Computed values

We ran DFT-PBEsol on a neutral In-site vacancy in ordered InGa$_{0.5}$Al$_{0.5}$O$_3$ (P-6m2) (30-atom cell, chemical potentials of the pure elements) and found that its formation energy is 8.97 eV. When a (10-11) film of NaNbO$_3$ (sodium niobium oxide) (approximately 9 Å thick) is calculated with r²SCAN+D3(BJ)-ATM, the conduction band minimum below the vacuum level is 2.45 eV. We ran DFT-PBEsol on Sr$_3$Ta$_2$NbO$_9$ (strontium tantalum niobium oxide) (P-3m1) and found that its ΔE$_f$ is -2.95 eV/atom. We ran DFT-PBE on KMnS$_2$ (potassium manganese sulfide) (C2/c) and found that its largest local magnetic moment (spin contribution) is 1.613 μB, its G$_H$ is 11.41 GPa, its Hill Young's modulus E$_H$ is 29.36 GPa, its Poisson's ratio (Hill) is 0.286, its longitudinal sound speed in the polycrystalline material is 3.790 km s⁻¹ and its polycrystalline transverse sound velocity is 2.075 km s⁻¹. We ran DFT-PBE on a neutral Se-site vacancy (site 2 of 6) in ordered In$_{0.5}$Ga$_{0.5}$AlSe$_3$ (P1) (30-atom cell, chemical potentials of the pure elements) (remark: doubtful: it includes the strain energy of another functional's geometry) and found that its formation energy is 1.16 eV. We ran PW91 on Ti$_3$TaSi$_4$ (titanium tantalum silicide) (Pmmm) and found that its DOS near E$_F$ (about ±0.4 eV) is 0.582 states/eV per atom. We ran DFT-PBEsol on a neutral Si vacancy (site 2 of 3) in GeSi3C3Sn (P3m1) (32-atom cell) and found that its greatest distance moved by any host atom is 0.395 Å. We ran PBE+rVV10L on the (110) half-Heusler GePtTi surface (F-43m) (10.6 Å slab) (remark: doubtful: the gap is so narrow that the bands may be crossed or inverted) and found that its theoretical minimum direct band gap is 0.063 eV. We ran DFT-PBE on a sheet of Hf4Te7Se and found that its ΔE$_f$ is -0.89 eV/atom. We ran PW91 on the (11-20) ordered In$_{0.5}$Ga$_{0.5}$As$_{0.5}$Sb$_{0.5}$ surface (P3m1) (4.4 Å slab) (remark: doubtful: it includes the strain energy of another functional's geometry) and found that its surface energy per unit area is 0.28 J/m2. When ordered Ga$_{0.6}$In$_{0.4}$As$_{0.2}$Sb$_{0.8}$ (Cm) is calculated with DFT-r2SCAN, the mean In–neighbor distance (4 nearest neighbors) is 2.776 Å. We ran AM05 on an In atom occupying a Si lattice site (6-fold site) in γ-N$_4$Si$_3$ (1-in-12 replacement) (remark: doubtful: it includes the strain energy of another functional's geometry) and found that its substitution energy is 6.75 eV.